Within optB88-vdW//rev-vdW-DF2, a SiHI2 adsorbate on Si-terminated Mo3Si(110) bearing 8.9 Cl atoms nm⁻² (surface cell area 1.35 nm²) (remark: the same calculation in rev-vdW-DF2 missed its lab check on clean surfaces; the surface itself rearranges) is found to have a formation energy relative to HI(g), SiH4(g) and H2(g) of -0.87 eV.

Within HISS, O_i near the a-ZrO2/a-SiO2 interface (z = 0.6 Å into a-ZrO2 (z = 0 at interface 1), nearest bonded atoms 2 O at q = +2, 2 Si and 1 Zr at q = -2, εF = ε_VBM of a-ZrO2, μ set by molecular O2) (remark: one site in one model; the defect moves or rebonds away from this site; not checked against measurements) is found to have a formation energy for a defect charge of +1 of -1.20 eV and a formation energy for a defect charge of 0 of 0.88 eV.

adsorbed CH2CH2I on Mo(110) with preadsorbed O at 10.7 atoms/nm² (surface cell area 1.12 nm²) was studied in optB88-vdW//rev-vdW-DF2 (remark: the same calculation in rev-vdW-DF2 missed its lab check on clean surfaces; the layer rearranges into a higher form than its reference, and a lower one may exist; the layer has a lower arrangement that the search missed), where its formation energy relative to CH4(g), HI(g) and H2(g) equals 0.81 eV.

SiH2CH3 adsorbed on Si-terminated IrSi(011) (axes b < a < c) precovered with 19.1 Ir per nm² (1.57 nm² cell) was studied in optB88-vdW//rev-vdW-DF2 (remark: the same calculation in rev-vdW-DF2 missed its lab check on clean surfaces; an adsorbed state may be short-lived), where its formation energy relative to CH4(g), SiH4(g) and H2(g) equals -1.37 eV and its E_ads − E_ads(clean surface), positive if weaker equals -0.17 eV.

Ir(cod)Cp adsorbed on Ir(211) precovered with 7.7 O per nm² (1.82 nm² cell, cod: 1,5-cyclooctadiene) was studied in r²SCAN+rVV10//rev-vdW-DF2 (remark: the same calculation in rev-vdW-DF2 missed its lab check on clean surfaces), where its formation energy (against Ir(cod)Cp(g)) equals -2.35 eV.

atomic H adsorbed on Al-terminated Al3Ta(110) precovered with 10.0 C per nm² (1.4 nm² cell) was studied in optB88-vdW//rev-vdW-DF2 (remark: the same calculation in rev-vdW-DF2 missed its lab check on clean surfaces; the surface itself rearranges; the layer rearranges into a lower form than its reference; may include a further rebuilding of the surface), where its formation energy referenced to gas-phase H2 equals -0.41 eV and its E_ads − E_ads(clean surface), positive if weaker equals -0.46 eV.

As vacancy close to the GaAs(110)/HfO2 interface (7.1 Å into the GaAs from interface 1, the upper (110) face of GaAs against HfO2, at a site bonded to 4 Ga, Fermi level at the VBM of GaAs, against grey As) was studied in r2SCAN (remark: one site in one model; the defect moves or rebonds away from this site; not checked against measurements), where its formation energy for a defect charge of -2 equals 4.90 eV and its formation energy for a defect charge of -3 equals 5.40 eV.

Within r²SCAN+rVV10//rev-vdW-DF2, atomic H adsorbed on Si-terminated CoSi2(111) precovered with 3.4 (EtCp) per nm² (surface cell area 1.49 nm²) (remark: the same calculation in rev-vdW-DF2 missed its lab check on clean surfaces; the layer has a lower arrangement that the search missed) is found to have a formation energy referenced to gas-phase H2 of -0.69 eV.

COOH on the mixed hafnium/nitrogen-terminated HfN (100) surface was studied in optB88-vdW//rev-vdW-DF2 (remark: the same calculation in rev-vdW-DF2 missed its lab check), where its formation energy relative to H2O(g), CH4(g) and H2(g) equals 0.29 eV.

Within r2SCAN, near-interface oxygen vacancy in a-La2O3/a-SiO2 (in a-La2O3 3.1 Å from interface 1, at a site bound to 4 La, Fermi energy at the a-La2O3 valence-band edge, against the isolated O2 molecule) (remark: one site in one model; not checked against measurements) is found to have a formation energy for a defect charge of +1 of 2.60 eV and a formation energy for a defect charge of 0 of 5.96 eV.

Within HSE06, an H interstitial near the SiO2/GaN(1-100) interface (3.3 Å into the amorphous SiO2 from interface 1, bonded to 1 O at charge +1, bonded to 1 Si at charge -1, Fermi level at the VBM of GaN, against H2 molecules) (remark: one site in one model; its depth differs with its charge; not checked against measurements) is found to have a formation energy for a defect charge of +1 of -2.31 eV.

Within HISS, N on O's site near the interface of amorphous Al2O3 on amorphous InGa3Zn2O8 (1.8 Å into the amorphous Al2O3 from interface 1, at a site bonded to 2 Al + 1 Ga, Fermi level at the VBM of amorphous InGa3Zn2O8, against N2 molecules and O2 molecules) (remark: one site in one model; includes a wider rearrangement of the stack; not checked against measurements) is found to have a formation energy for a defect charge of +2 of 0.01 eV.

an O vacancy near the interface between amorphous SiO2 and monolayer MoS2, SiO2 on top (in a-SiO2, 7.5 Å from interface 1, site bonded to 2 Si, EF at the monolayer MoS2 VBM, referenced to molecular O2) was studied in r²SCAN+rVV10 (remark: one site in one model; includes a wider rearrangement of the stack; not converged with the cell's size; not checked against measurements), where its formation energy for a defect charge of +2 equals 6.44 eV.

Ru(chd) adsorbed on Ru(10-15) precovered with 13.3 O per nm² (1.35 nm² cell, chd: 1,3-cyclohexadiene) was studied in RPBE//rev-vdW-DF2 (remark: the same calculation in rev-vdW-DF2 missed its lab check on clean surfaces; the layer rearranges into a higher form than its reference, and a lower one may exist; the search may have missed a lower arrangement of the layer), where its formation energy w.r.t. Ru(s) + CH4(g) + H2(g) equals 7.49 eV.

H_i near the a-HfO2/a-In2O3 interface (4.9 Å inside a-In2O3 from interface 1, coordinated by 1 O (q = +1) or 1 In (q = -1), EF = EV of a-In2O3, H2 molecule reference) was studied in HISS (remark: one site in one model; not checked against measurements), where its formation energy for a defect charge of +1 equals -4.22 eV and its formation energy for a defect charge of -1 equals 4.75 eV.

a SiH2I adsorbate on Si-terminated NiSi2(111) bearing 6.1 I atoms nm⁻² (surface cell area 1.15 nm²) was studied in RPBE//rev-vdW-DF2 (remark: the same calculation in rev-vdW-DF2 missed its lab check on clean surfaces), where its formation energy relative to SiH4(g), HI(g) and H2(g) equals 0.34 eV and its E_ads − E_ads(clean surface), positive if weaker equals 1.27 eV.

interstitial O near the interface of SiO2 on Si(001) (0.4 Å into the Si from interface 1, bonded to 2 Si at charge +2, bonded to 2 Si at charge -2, Fermi level at the VBM of Si, against O2 molecules) was studied in HISS (remark: one site in one model; the defect moves or rebonds away from this site; not checked against measurements), where its formation energy for a defect charge of 0 equals -4.03 eV.

O_i near the a-Al2O3/a-SiO2 interface (interface 1, depth 2.0 Å (a-Al2O3), coordinated by 3 Al at charge +2 and by 4 Al at charge -2, EF = a-Al2O3 VBM, O2 reference molecules) was studied in HISS (remark: one site in one model; includes a wider rearrangement of the stack; not converged with the cell's size; not checked against measurements), where its formation energy for a defect charge of -1 equals 3.25 eV.

interstitial H near the interface of ZrO2/SiO2 on Si(001) (1.3 Å into the amorphous SiO2 from interface 1, the upper (001) face of Si against SiO2, bonded to 1 O at charge +1, bonded to 1 Si at charge -1, Fermi level at the VBM of Si, against H2 molecules) was studied in HISS (remark: one site in one model; not checked against measurements), where its formation energy for a defect charge of +1 equals 0.53 eV.

Within HISS, an Al vacancy near the interface of Si3N4 on the polar faces of Al0.25Ga0.75N (3.2 Å into the Al0.25Ga0.75N from interface 1, the metal face, (0001), of Al0.25Ga0.75N against Si3N4, at a site bonded to 4 N, Fermi level at the VBM of Al0.25Ga0.75N, against fcc Al) (remark: one site in one model; a hybrid's energy for a metal is a doubtful reference; not checked against measurements) is found to have a formation energy for a defect charge of 0 of 9.60 eV.

Within HSE06, substitutional Ga on an Hf site near the amorphous HfO2/amorphous InGa3Zn2O8 interface (6.1 Å into the amorphous HfO2 from interface 1, at a site bonded to 7 O, Fermi level at the VBM of amorphous InGa3Zn2O8, against α-Ga and hcp Hf) (remark: one site in one model; includes a wider rearrangement of the stack; a hybrid's energy for a metal is a doubtful reference; not checked against measurements) is found to have a formation energy for a defect charge of +2 of 4.12 eV and a formation energy for a defect charge of +1 of 5.57 eV.

Within r2SCAN, O interstitial near SiO2 on polar-face 4H-SiC (2.0 Å into the amorphous SiO2 from interface 2, the C face, (000-1), of 4H-SiC against SiO2, bonded to 1 O + 1 Si at charge 0, bonded to 2 Si at charge -2, Fermi level at the VBM of 4H-SiC, against O2 molecules) (remark: one site in one model; its rebonding leaves an atom further out short of a bond; its depth differs with its charge; not checked against measurements) is found to have a formation energy for a defect charge of -1 of 1.80 eV.

Within rev-vdW-DF2, Mo(cyclo[CCHCHCHCH])Cp adsorbed on Mo/Si-terminated tetragonal MoSi2(110) (remark: this method missed its lab check; an adsorbate's ring lies on the surface, and has nearly left its metal) is found to have a formation energy w.r.t. Mo(s) + CH4(g) + H2(g) of 9.76 eV.

Within HISS, interstitial oxygen near the interface between HfSiO4 and Si(001) (7.8 Å into the Si from interface 2, the lower (001) face of Si against HfSiO4, bonded to 2 Si at charge 0, Fermi level at the VBM of Si, against O2 molecules) (remark: one site in one model; not converged with the cell's size; not checked against measurements) is found to have a formation energy for a defect charge of 0 of -3.01 eV.